Calculated properties

With r2SCAN, we obtain for F migration by the interstitial mechanism in NiSi (space group Pnma) (on the way F takes a site of Si and pushes that atom out, at the highest saddle for diffusion along [010], F next to 2 Si and 2 Ni) a vibrational energy ħω of F in the fixed host (lower of two modes across the path) of 22 meV and a vibrational energy ħω of F in the fixed host (higher of two modes across the path) of 47 meV.
Calculations on gaseous Te(OH)(OMe) (name: hydroxo(methoxo)tellurium) with binary-encounter-Bethe (BEB) theory on Hartree-Fock orbitals with an ωB97M-V threshold (remark: not checked against measurements) yield a total electron-impact ionization cross section at 70 eV of 10.5 Å², a total electron-impact ionization cross section at 100 eV of 10.2 Å², a total electron-impact ionization cross section at 200 eV of 8.20 Å², a total electron-impact ionization cross section at 500 eV of 4.86 Å² and a total electron-impact ionization cross section at 1000 eV of 2.96 Å².
Calculations on the SiCl₂CH₃_ads → CH₃_ads + SiCl₂_ads step on the Ru/Si-terminated surface of CsCl-type RuSi(110) with harmonic transition-state theory on rev-vdW-DF2 (remark: this method missed its lab check on barriers) yield a log10 of the forward rate constant in s⁻¹ (200 °C) of 0.4, a log10 of the forward rate constant in s⁻¹ (300 °C) of 2.5, a log10 of the forward rate constant in s⁻¹ (400 °C) of 3.9 and a log10 of the backward rate constant in s⁻¹ (300 °C, per site at unit coverages) of 8.4.
With HSE06 on r²SCAN geometries, we obtain for a Ga atom (bonded to 4 O; 3.04 Å from the defect) at an O vacancy (charge +2; the missing O was bonded to 1 In, 1 Ga and 1 Zn; nearest metals Zn at 2.2 Å, Ga at 3.0 Å, Zn at 3.4 Å, In at 3.4 Å and Zn at 3.4 Å) in amorphous InGaZnO4 of low density (5.24 g/cm³) (remark: such values missed their lab check; a learned potential made the glass; the structure isn't a minimum in HSE06; includes a lasting rearrangement of the glass) a quadrupole coupling C_Q of ⁷¹Ga of 24.5 MHz.